Relaxed structures from a DFT study of Li on Zn's site at the S core of the 30° Shockley partial in ZnS (F-43m)

They can include metastable forms and reference structures, such as a clean host or a free molecule. Learned potentials proposed many of the starting structures, and made any amorphous part.

The defect in the dipole's cell (LiS288Zn287, charge +1), relaxed in r2SCAN:
576
Lattice="20.4859 -18.6917 0.9476 19.2474 18.6917 -1.1336 0 0 15.2456" pbc="T T T"
S 10.458 8.943 -0.545
Zn 12.671 9.693 -0.453
Zn 25.898 9.76 -0.538
S 12.691 12.05 -0.457
S 25.889 12.071 -0.504
S 14.919 5.822 -0.388
S 21.554 5.83 -0.361
Zn 17.119 6.591 -0.357
Zn 23.732 6.635 -0.426
S 17.104 8.93 -0.396
S 23.712 8.954 -0.448
Zn 19.304 9.713 -0.396
S 19.314 12.048 -0.38
Zn 14.91 12.806 -0.389
Zn 21.516 12.845 -0.413
Zn 21.612 3.504 -0.273
S 21.551 15.175 -0.347
Zn 17.18 15.941 -0.309
S 24.021 -0.406 -0.074
Zn 19.586 0.384 -0.087
Zn 26.149 0.439 -0.105
Zn 13.01 0.396 -0.04
S 15.355 -3.499 0.148
S 22.003 -3.506 0.092
Zn 17.541 -2.723 0.085
Zn 24.197 -2.745 0.118
S 10.933 -0.473 0.09
S 26.524 -6.591 0.242
S 28.747 -3.442 0.222
S 13.237 -6.605 0.334
Zn 28.735 -5.828 0.315
Zn 10.992 -2.724 0.324
Zn 8.84 -5.846 0.521
Zn 30.987 -2.775 0.539
S 8.823 -3.543 0.587
S 35.442 -3.538 0.624
Zn 4.509 -2.704 0.725
S 37.781 -0.408 0.749
S 31.177 -0.397 0.804
Zn 35.612 0.387 0.796
S 4.591 -0.372 0.871
Zn 2.426 0.412 0.924
Zn 8.949 0.373 0.877
S 35.753 2.716 0.979
Zn 4.836 3.521 1.109
Zn 31.47 3.602 1.106
S 31.448 5.897 1.167
Zn 29.25 0.626 1.313
S 9.295 2.696 1.256
S 29.255 2.871 1.343
Zn 7.114 6.618 1.285
Zn 27.021 6.683 1.348
S 11.556 5.767 1.428
S 27.012 8.986 1.355
Zn 24.802 12.859 1.414
Zn 11.547 3.387 1.462
S 24.853 5.853 1.476
Zn 13.763 6.552 1.503
Zn 20.43 6.605 1.542
S 13.773 8.908 1.459
S 20.409 8.936 1.509
Zn 15.981 9.684 1.506
Zn 22.602 9.733 1.463
S 16.003 12.03 1.517
S 22.604 12.059 1.486
Zn 18.212 12.816 1.529
S 16.112 2.707 1.621
S 22.735 2.713 1.639
Zn 18.301 3.486 1.643
Zn 24.885 3.539 1.556
S 18.24 5.82 1.556
S 18.255 15.155 1.592
Zn 20.466 15.958 1.566
S 20.724 -0.405 1.824
S 27.321 -0.387 1.828
Zn 16.295 0.379 1.836
Zn 22.89 0.389 1.813
S 14.124 -0.405 1.898
S 23.09 -15.945 2.035
S 18.676 -3.508 1.991
S 25.354 -3.493 2.043
Zn 20.864 -2.736 1.982
Zn 18.719 -15.174 2.057
S 18.77 -12.843 2.127
S 25.378 -12.827 2.141
Zn 20.981 -12.059 2.106
S 20.99 -9.722 2.124
Zn 23.199 -8.954 2.138
S 16.549 -6.615 2.128
S 23.185 -6.608 2.096
Zn 18.742 -5.838 2.083
Zn 25.39 -5.85 2.139
Zn 27.561 -2.755 2.091
Zn 14.252 -2.727 2.064
Zn 14.411 -12.034 2.2
S 14.387 -9.721 2.226
S 27.62 -9.718 2.214
Zn 16.586 -8.938 2.156
S 29.847 -6.603 2.239
S 12.082 -3.529 2.239
Zn 29.836 -8.973 2.296
Zn 12.138 -5.843 2.261
Zn 9.969 -8.944 2.37
S 9.949 -6.638 2.404
Zn 32.072 -5.879 2.391
S 32.108 -3.516 2.448
Zn 34.35 -2.768 2.531
Zn 7.786 -2.736 2.525
S 5.576 -3.511 2.619
S 34.483 -0.419 2.69
Zn 32.353 0.429 2.731
Zn 38.876 0.395 2.67
S 1.314 -0.395 2.812
S 7.879 -0.41 2.783
Zn 5.711 0.401 2.783
Zn 34.7 3.528 2.893
S 5.931 2.734 3.023
S 32.484 2.739 2.996
Zn 8.177 3.473 3.142
Zn 30.351 6.663 3.089
S 8.217 5.823 3.197
S 28.142 5.917 3.241
Zn 28.117 3.631 3.262
Zn 10.445 6.552 3.318
S 10.452 8.92 3.265
Zn 25.895 9.743 3.272
S 25.884 12.053 3.307
S 12.736 2.656 3.42
S 14.899 5.795 3.421
S 21.552 5.827 3.449
Zn 23.73 6.627 3.384
S 17.091 8.916 3.415
S 23.707 8.945 3.362
Zn 12.664 9.68 3.357
Zn 19.292 9.703 3.415
S 12.685 12.037 3.354
S 19.303 12.038 3.431
Zn 14.903 12.799 3.421
Zn 21.505 12.834 3.399
S 26.006 2.74 3.466
Zn 14.943 3.451 3.501
Zn 21.614 3.502 3.536
Zn 17.101 6.575 3.453
S 21.538 15.165 3.462
Zn 17.169 15.936 3.503
S 19.44 2.71 3.558
S 17.45 -0.406 3.732
S 24.019 -0.408 3.736
Zn 19.616 0.384 3.719
Zn 26.148 0.435 3.706
Zn 13.005 0.354 3.798
Zn 22.006 -15.17 3.947
S 21.999 -3.507 3.901
Zn 17.564 -2.733 3.894
Zn 24.194 -2.746 3.928
S 19.787 -15.963 3.961
S 22.067 -12.833 4.015
Zn 17.685 -12.053 4.037
Zn 24.286 -12.065 4.05
Zn 19.883 -8.946 4.027
S 19.857 -6.612 3.993
Zn 15.443 -5.847 4.041
Zn 22.056 -5.846 3.993
S 15.388 -3.526 3.955
S 28.745 -3.445 4.034
S 15.478 -12.843 4.097
S 17.68 -9.725 4.06
S 24.305 -9.718 4.053
Zn 13.287 -8.963 4.144
Zn 26.519 -8.961 4.118
S 13.262 -6.654 4.137
S 26.522 -6.598 4.059
Zn 28.732 -5.832 4.128
Zn 11.021 -2.844 4.209
S 11.082 -9.727 4.257
Zn 8.844 -5.897 4.331
S 8.832 -3.594 4.399
S 35.433 -3.545 4.434
Zn 30.986 -2.777 4.351
Zn 4.497 -2.726 4.54
S 11.008 -0.571 4.494
S 31.178 -0.399 4.615
S 37.763 -0.413 4.563
Zn 35.599 0.387 4.609
S 4.579 -0.393 4.664
Zn 2.414 0.407 4.725
Zn 8.941 0.375 4.753
S 35.746 2.716 4.791
Zn 4.849 3.496 4.945
Zn 31.469 3.599 4.92
S 31.446 5.894 4.986
Zn 29.25 0.623 5.126
S 9.301 2.674 5.063
Zn 7.131 6.566 5.12
S 29.254 2.868 5.156
S 11.555 5.75 5.241
Zn 27.019 6.669 5.159
S 27.008 8.971 5.165
Zn 24.788 12.826 5.227
Zn 11.566 3.373 5.297
S 24.85 5.846 5.286
Zn 13.761 6.544 5.317
S 13.769 8.9 5.27
S 20.402 8.929 5.319
Zn 15.977 9.679 5.318
Zn 22.595 9.718 5.274
S 15.997 12.025 5.327
S 22.59 12.041 5.296
Zn 18.205 12.812 5.34
S 16.12 2.704 5.423
S 22.735 2.711 5.45
Zn 18.307 3.488 5.449
Zn 24.885 3.534 5.367
S 18.238 5.818 5.364
Zn 20.429 6.6 5.351
S 18.246 15.151 5.402
Zn 20.456 15.955 5.376
S 20.731 -0.404 5.642
S 27.32 -0.388 5.64
Zn 16.365 0.382 5.634
Zn 22.895 0.389 5.627
S 14.224 -0.433 5.678
S 18.683 -3.509 5.81
Zn 20.869 -2.735 5.796
S 23.095 -15.953 5.851
Zn 18.711 -15.172 5.872
S 18.762 -12.841 5.94
Zn 20.973 -12.056 5.921
S 20.984 -9.718 5.936
S 16.551 -6.619 5.949
S 23.181 -6.606 5.908
Zn 18.743 -5.839 5.898
Zn 25.386 -5.848 5.95
S 25.351 -3.493 5.854
Zn 14.294 -2.755 5.871
Zn 27.559 -2.756 5.902
S 25.384 -12.85 5.957
Zn 14.41 -12.04 6.016
S 27.623 -9.758 6.03
S 14.386 -9.729 6.049
Zn 23.192 -8.951 5.952
Zn 16.584 -8.942 5.972
S 29.843 -6.615 6.049
Zn 29.832 -8.987 6.106
Zn 12.169 -5.941 6.074
S 12.164 -3.648 6.053
Zn 9.971 -8.983 6.179
S 9.963 -6.683 6.207
Zn 32.068 -5.886 6.202
S 32.105 -3.522 6.259
Zn 7.748 -2.79 6.316
Zn 34.346 -2.772 6.343
S 5.542 -3.552 6.431
S 7.766 -0.508 6.538
S 34.481 -0.422 6.506
Zn 32.351 0.427 6.545
Zn 38.865 0.395 6.477
S 1.3 -0.398 6.614
Zn 5.662 0.362 6.607
Zn 34.697 3.526 6.708
S 5.953 2.695 6.849
S 32.483 2.737 6.811
Zn 30.349 6.669 6.909
Zn 8.229 3.349 7.024
S 8.235 5.744 7.027
Zn 28.118 3.632 7.076
S 28.142 5.918 7.056
Zn 10.442 6.543 7.131
S 10.45 8.912 7.075
Zn 25.895 9.734 7.082
S 25.889 12.041 7.115
S 12.774 2.663 7.235
S 14.912 5.804 7.231
Zn 23.731 6.624 7.196
S 17.095 8.92 7.226
S 23.706 8.941 7.173
Zn 12.662 9.678 7.168
Zn 19.295 9.703 7.226
S 12.684 12.036 7.164
S 19.3 12.037 7.242
Zn 14.903 12.799 7.233
Zn 21.501 12.83 7.209
S 26.006 2.741 7.279
Zn 14.966 3.461 7.309
Zn 21.616 3.502 7.347
S 21.552 5.826 7.259
Zn 17.111 6.581 7.264
S 21.523 15.159 7.271
Zn 17.171 15.937 7.317
S 19.442 2.712 7.368
Zn 13.066 0.331 7.54
Zn 19.625 0.387 7.539
Zn 26.149 0.436 7.519
S 10.965 -0.547 7.575
S 17.46 -0.402 7.558
S 24.02 -0.406 7.552
S 22.001 -3.504 7.717
Zn 17.573 -2.73 7.714
Zn 24.195 -2.744 7.741
S 19.785 -15.963 7.771
Zn 22.005 -15.17 7.758
S 22.065 -12.833 7.824
Zn 19.881 -8.944 7.842
S 19.857 -6.61 7.809
Zn 22.056 -5.843 7.806
S 15.399 -3.524 7.787
S 28.744 -3.447 7.845
S 15.476 -12.844 7.915
Zn 17.682 -12.052 7.853
Zn 24.285 -12.071 7.858
S 17.678 -9.724 7.876
S 24.303 -9.722 7.86
Zn 26.518 -8.965 7.919
S 26.521 -6.602 7.865
Zn 15.446 -5.846 7.863
Zn 28.731 -5.834 7.936
Zn 11.04 -2.811 7.926
Zn 13.288 -8.971 7.973
S 13.269 -6.664 7.984
S 11.078 -9.72 8.086
Zn 8.859 -5.93 8.126
S 8.867 -3.641 8.152
S 35.434 -3.545 8.246
Zn 30.985 -2.779 8.162
Zn 4.477 -2.728 8.346
S 31.177 -0.4 8.429
S 37.769 -0.412 8.381
Zn 35.603 0.386 8.423
S 4.519 -0.398 8.478
Zn 2.377 0.414 8.534
S 35.748 2.715 8.604
Zn 31.469 3.601 8.734
Zn 4.863 3.491 8.753
S 31.447 5.896 8.801
Zn 29.251 0.625 8.941
Zn 7.133 6.574 8.907
S 9.438 2.659 8.968
S 29.254 2.87 8.97
Zn 27.021 6.682 8.973
S 27.012 8.985 8.981
Zn 24.79 12.828 9.029
Zn 11.643 3.451 9.12
S 11.586 5.805 9.053
S 24.854 5.853 9.1
Zn 13.791 6.574 9.128
S 13.782 8.924 9.082
S 20.408 8.933 9.13
Zn 15.99 9.693 9.13
Zn 22.601 9.722 9.085
S 16.004 12.036 9.139
S 22.593 12.045 9.105
S 16.127 2.715 9.238
Zn 24.886 3.539 9.18
S 18.245 5.823 9.175
Zn 20.435 6.605 9.163
Zn 18.213 12.818 9.153
S 18.254 15.156 9.216
Zn 20.465 15.958 9.191
S 22.736 2.715 9.263
Zn 18.313 3.491 9.261
Zn 9.822 0.361 9.385
Zn 16.334 0.391 9.44
Zn 22.895 0.393 9.443
S 14.178 -0.408 9.476
S 20.731 -0.401 9.463
S 27.32 -0.387 9.454
S 18.685 -3.505 9.632
Zn 20.871 -2.732 9.613
S 23.098 -15.948 9.659
Zn 18.711 -15.172 9.683
Zn 20.973 -12.056 9.732
S 20.985 -9.718 9.747
S 23.182 -6.605 9.718
Zn 18.746 -5.836 9.715
S 25.352 -3.492 9.666
Zn 27.56 -2.755 9.713
Zn 14.273 -2.729 9.678
S 7.731 -0.55 9.651
S 25.387 -12.852 9.761
S 18.763 -12.841 9.752
Zn 14.411 -12.039 9.834
S 27.625 -9.751 9.829
Zn 16.586 -8.938 9.789
Zn 23.193 -8.95 9.758
S 16.554 -6.615 9.77
Zn 25.387 -5.848 9.757
S 12.117 -3.565 9.836
S 14.39 -9.729 9.874
Zn 29.833 -8.981 9.913
S 29.845 -6.61 9.858
Zn 12.146 -5.87 9.88
Zn 9.968 -8.942 10.006
S 9.949 -6.635 10.048
Zn 32.07 -5.882 10.012
Zn 7.755 -2.809 10.034
S 32.107 -3.519 10.07
S 5.546 -3.55 10.224
Zn 34.349 -2.77 10.155
S 34.483 -0.421 10.319
Zn 5.748 0.41 10.347
Zn 38.875 0.395 10.298
S 1.311 -0.396 10.442
Zn 32.353 0.429 10.357
Zn 34.7 3.527 10.521
S 6.005 2.722 10.647
S 32.485 2.738 10.623
Zn 30.35 6.681 10.72
S 8.24 5.81 10.822
Zn 8.29 3.432 10.851
Zn 28.118 3.639 10.888
S 28.144 5.926 10.868
Zn 10.453 6.574 10.944
S 10.458 8.94 10.886
Zn 25.903 9.765 10.896
S 25.894 12.077 10.928
S 14.929 5.826 11.045
Zn 23.736 6.636 11.008
S 17.107 8.933 11.038
S 23.716 8.956 10.986
Zn 12.671 9.694 10.98
Zn 19.307 9.715 11.038
S 12.69 12.05 10.976
Zn 14.909 12.806 11.045
Zn 21.516 12.845 11.02
S 12.797 2.714 11.063
S 26.007 2.744 11.091
Zn 14.986 3.484 11.13
S 21.557 5.833 11.072
Zn 17.127 6.595 11.077
S 19.314 12.049 11.053
S 21.555 15.176 11.082
Zn 17.178 15.94 11.129
S 19.442 2.716 11.183
Zn 21.616 3.507 11.16
S 10.877 -0.413 11.318
Zn 13.009 0.377 11.337
Zn 26.149 0.439 11.332
S 17.432 -0.395 11.369
S 24.02 -0.404 11.365
Zn 19.604 0.389 11.351
S 22.002 -3.503 11.531
Zn 17.556 -2.722 11.525
S 19.788 -15.962 11.581
Zn 22.007 -15.17 11.565
S 22.068 -12.832 11.633
S 19.86 -6.61 11.623
Zn 22.059 -5.843 11.618
S 15.377 -3.505 11.595
Zn 24.196 -2.743 11.553
S 15.48 -12.843 11.73
Zn 17.685 -12.051 11.666
Zn 24.287 -12.064 11.658
S 17.683 -9.723 11.69
S 24.306 -9.716 11.666
Zn 26.521 -8.957 11.721
Zn 19.885 -8.944 11.655
S 26.524 -6.596 11.673
Zn 15.438 -5.827 11.672
Zn 28.734 -5.83 11.746
S 28.747 -3.444 11.655
Zn 10.973 -2.683 11.695
Zn 13.284 -8.938 11.782
S 13.254 -6.627 11.784
S 11.081 -9.706 11.896
Zn 8.835 -5.794 11.949
S 8.792 -3.476 11.992
Zn 30.986 -2.776 11.973
S 35.44 -3.539 12.059
Zn 4.518 -2.713 12.153
S 31.177 -0.398 12.239
S 37.774 -0.411 12.195
Zn 35.607 0.386 12.236
S 4.646 -0.379 12.254
Zn 2.465 0.405 12.327
S 35.752 2.715 12.415
Zn 4.864 3.507 12.533
Zn 31.471 3.606 12.544
S 31.45 5.901 12.609
Zn 7.129 6.609 12.705
Zn 29.252 0.629 12.751
S 9.393 2.736 12.764
S 29.256 2.874 12.78
Zn 27.022 6.692 12.783
S 27.013 8.996 12.791
Zn 24.802 12.864 12.846
Zn 11.577 3.472 12.911
S 11.591 5.833 12.865
S 24.855 5.857 12.912
Zn 13.796 6.587 12.938
S 13.788 8.936 12.894
S 20.415 8.94 12.943
Zn 15.996 9.701 12.941
Zn 22.607 9.736 12.896
S 22.606 12.061 12.919
Zn 24.885 3.543 12.991
S 18.248 5.826 12.99
Zn 20.438 6.61 12.976
S 16.012 12.044 12.951
Zn 18.221 12.825 12.964
S 18.267 15.163 13.026
Zn 20.481 15.966 13
S 16.125 2.718 13.058
S 22.734 2.716 13.075
Zn 18.312 3.493 13.077
Li 9.802 0.401 13.242
Zn 16.289 0.388 13.25
S 14.117 -0.387 13.288
S 20.72 -0.401 13.271
S 27.323 -0.384 13.264
Zn 22.887 0.392 13.253
S 18.675 -3.502 13.439
Zn 20.864 -2.732 13.423
S 23.111 -15.95 13.458
Zn 18.716 -15.174 13.494
Zn 20.979 -12.056 13.542
S 23.187 -6.605 13.529
Zn 18.743 -5.833 13.524
S 25.355 -3.491 13.476
Zn 27.563 -2.753 13.524
Zn 14.234 -2.709 13.482
S 18.769 -12.842 13.562
S 25.389 -12.835 13.561
Zn 14.411 -12.027 13.643
S 20.991 -9.719 13.558
S 27.624 -9.723 13.639
Zn 23.199 -8.95 13.569
Zn 16.586 -8.932 13.598
S 16.549 -6.608 13.577
Zn 25.391 -5.847 13.568
S 12.064 -3.508 13.614
S 14.387 -9.713 13.679
Zn 29.838 -8.97 13.727
S 29.848 -6.6 13.671
Zn 12.132 -5.817 13.676
Zn 9.964 -8.914 13.803
S 9.938 -6.602 13.834
Zn 32.073 -5.877 13.825
S 32.109 -3.514 13.882
Zn 34.351 -2.768 13.967
Zn 7.752 -2.645 13.975
S 5.568 -3.511 14.051
S 34.483 -0.42 14.129
Zn 38.903 0.393 14.099
S 1.35 -0.387 14.234
S 7.793 -0.373 14.195
Zn 5.698 0.435 14.214
Zn 32.353 0.429 14.166
Zn 34.702 3.528 14.329
S 32.487 2.738 14.431
S 5.944 2.768 14.458
Zn 30.35 6.688 14.525
Zn 8.212 3.509 14.565
S 8.219 5.863 14.636
Zn 28.118 3.641 14.697
S 28.145 5.928 14.676
Zn 10.448 6.576 14.752
S 12.773 2.71 14.858
S 26.008 2.745 14.901
Zn 14.967 3.481 14.94
S 19.437 2.712 14.997
S 17.408 -0.395 15.176
S 19.795 -15.964 15.39
Zn 22.016 -15.173 15.368
S 22.073 -12.834 15.442
S 19.862 -6.612 15.429
Zn 22.061 -5.846 15.428
S 15.482 -12.843 15.534
Zn 17.688 -12.052 15.474
Zn 24.291 -12.065 15.467
S 17.685 -9.724 15.495
S 24.308 -9.716 15.479
Zn 26.52 -8.951 15.537
Zn 19.888 -8.946 15.463
Zn 15.429 -5.823 15.478
Zn 13.278 -8.921 15.585
S 11.077 -9.698 15.692
